Q: What does r2SCAN+rVV10//rev-vdW-DF2 give for the reaction SiCl3F* → SiCl3* + F* on Si-terminated MnP-type RhSi(011) (axes b < a < c) (remark: not checked against measurements)?
A: The energy of reaction with all species adsorbed separately is -1.18 eV.

Task: estimate the rev-vdW-DF2 result for the reaction Ir(CH2CHCH2)3* → Ir(CH2CHCH2)2(CH2CHCH)* + H* on Si-terminated IrSi(011) (axes b < a < c) (remark: this method puts whole depositions too far uphill).
Answer: energy of reaction with all species adsorbed separately -0.99 eV